DFT results

compound  case  functional  remark  result
chlorinated α-Al2O3(0001), with 5.1 terminal Cl and 5.1 bridging OH per nm²  C atom (in C4H12NSi; bonded to 3 H and C; one of 2 alike) of the adsorbed product of the step O-H* + SiH2(NEt2)2 → O-SiH2(NEt2)* + HNEt2, coverage 0.73 per nm²  r2SCAN ΔSCF on r2SCAN+rVV10 geometries  its lab check passed, but had no case like this; the product may have lower forms  binding energy Eb of the carbon 1s level with respect to the vacuum level of the surface without adsorbates (calibrated to one measured line) 290.61 eV
a-InGaZnO (In:Ga:Zn = 3:2:1)  O atom (bonded to 1 In, 1 Ga and 1 Zn; 3.78 Å from the defect) at an O vacancy (charge 0; the missing O was bonded to 1 In, 1 Ga and 1 Zn; nearest metals Zn at 2.1 Å, In at 2.3 Å, Ga at 2.5 Å, Ga at 2.6 Å and Zn at 3.2 Å)  r2SCAN meta-GGA  such values missed their lab check; a learned potential made the glass  C_Q(¹⁷O) 5.06 MHz; η (EFG) 0.59
bare Co(0001)  F atom (bonded to 3 Co of the surface) of adsorbed atomic F, coverage 1.19 per nm²  PBEsol ΔSCF on r2SCAN+rVV10 geometries  not checked against measurements  ΔBE(F 1s) vs. F bonded to H in HF(g) (adsorbate-free surface work function Φ added) -5.34 eV
Y- and H-doped o-ZrO2 (Pca2₁), Y on 3.12% of cation sites and H on 1.56% of anion sites  relaxed lattice parameters and positions (zero stress), one Zr31YO63H SQS, no configurational averaging  r2SCAN+rVV10  -  density 5.987 g/cm^3; effective polar vibrational mode frequency 308 cm-1